Calculated properties

Task: estimate the r2SCAN result for Al1 In1 P1 Sb1 [P-4m2] (on the lattice of GaAlPSb).
Answer: B<sub>0</sub> 96 GPa

Q: What does PET-OMat-S (machine-learned potential) give for Se4 Si1 Zn2 [Fd-3m]?
A: The B<sub>0</sub> is 61 GPa.

Task: estimate the PBEsol result for As3 O1 Ta1 Y2 [Immm].
Answer: B<sub>0</sub> 109 GPa

Q: What does SevenNet-l3i5 (machine-learned potential) give for Al1 Co1 Ta1 [P-62m]?
A: The B<sub>0</sub> is 218 GPa.

Q: What does HSE06 give for Nb1 Ni7 [P-6m2]?
A: The B<sub>0</sub> is 218 GPa.

Q: What does PET-OMAD-S (machine-learned potential) give for Ag1 Te2 Y1 [C2/m]?
A: The B<sub>0</sub> is 33 GPa.

Task: estimate the r2SCAN result for AuNi4In [Cmmm].
Answer: B<sub>0</sub> 178 GPa

Task: estimate the LDA result for Cl3 Cs1 Na2 [P-3m1].
Answer: B<sub>0</sub> 26 GPa

Q: What does PET-MAD-S 1.6 (machine-learned potential) give for Au1 Zn5 [F-43m]?
A: The B<sub>0</sub> is 94 GPa.

Task: estimate the MACE-MPA-0 (machine-learned potential) result for LaCo2Zn2 [I4/mmm] (on the lattice of LaPt2Zn2).
Answer: B<sub>0</sub> 33 GPa

Q: What does MACE-MPA-0 (machine-learned potential) give for C1 Sn1 Zr2 [P6<sub>3</sub>/mmc] (on the lattice of Zr2GeC)?
A: The B<sub>0</sub> is 247 GPa.

Task: estimate the PET-OMat-S (machine-learned potential) result for Co2 Mn2 Ni6 Pd1 Pt5 [Fmm2].
Answer: B<sub>0</sub> 179 GPa

Q: What does PBEsol give for NbIrCu4 [F-43m]?
A: The B<sub>0</sub> is 228 GPa.

Task: estimate the PET-OMat-S (machine-learned potential) result for AuCuPdSn [Ama2].
Answer: B<sub>0</sub> 115 GPa

Q: What does PBEsol give for N4 Sn1 Y2 Zn1 [Pm]?
A: The B<sub>0</sub> is 101 GPa.

Q: What does PBEsol give for CsTlLi2Br4 [I-42m]?
A: The B<sub>0</sub> is 15 GPa.

Task: estimate the PBEsol result for Rh1 Ta3 [Cmcm].
Answer: B<sub>0</sub> 232 GPa

Q: What does PET-OMat-S (machine-learned potential) give for Ga2 Ni3 Se2 [R-3m]?
A: The B<sub>0</sub> is 79 GPa.

Task: estimate the r2SCAN result for Ca1 O6 Pb1 Te1 [P312].
Answer: B<sub>0</sub> 99 GPa

Task: estimate the MACE-MPA-0+D3(BJ) (machine-learned potential) result for Hf1 S6 Se2 Zr3 [R-3m].
Answer: B<sub>0</sub> 49 GPa

Task: estimate the MACE-MPA-0 (machine-learned potential) result for Fe1 Ga1 Mn1 Mo1 [P-43m].
Answer: B<sub>0</sub> 207 GPa

Task: estimate the PET-MAD-S 1.6 (machine-learned potential) result for Ge14 Si1 Sn1 [R3m].
Answer: B<sub>0</sub> 60 GPa

Q: What does PET-OMat-S (machine-learned potential) give for Al1 C2 V1 W2 [P6<sub>3</sub>/mmc]?
A: The B<sub>0</sub> is 242 GPa.

Task: estimate the r2SCAN result for Ag1 Ga1 Zr1 [P-62m].
Answer: B<sub>0</sub> 121 GPa

Task: estimate the PBEsol result for B6 Sr1 [Pm-3m].
Answer: B<sub>0</sub> 152 GPa

Q: What does PET-OMat-S (machine-learned potential) give for Au1 Ni1 Zn10 [Imm2]?
A: The B<sub>0</sub> is 93 GPa.

Task: estimate the r2SCAN result for Co1 O2 Rb1 [P6<sub>3</sub>/mmc].
Answer: B<sub>0</sub> 141 GPa

Q: What does PET-OMat-S (machine-learned potential) give for Pt2Ni3IrAl6 [Amm2]?
A: The B<sub>0</sub> is 176 GPa.

Task: estimate the r2SCAN result for hexagonal WC [P-6m2].
Answer: B<sub>0</sub> 404 GPa
In the lab, it shows a bulk modulus of 383 GPa (ceramic, hot-pressed, 2.8 wt% W2C, about 1% porosity).

Q: What does PBEsol give for Sc4CuAuAg6 [I4mm]?
A: The B<sub>0</sub> is 110 GPa.

Task: estimate the PET-MAD-S 1.6 (machine-learned potential) result for BaLaS2Cl [P4/nmm].
Answer: B<sub>0</sub> 40 GPa

Task: estimate the MACE-MPA-0 (machine-learned potential) result for Co4 Nb1 W1 [F-43m].
Answer: B<sub>0</sub> 239 GPa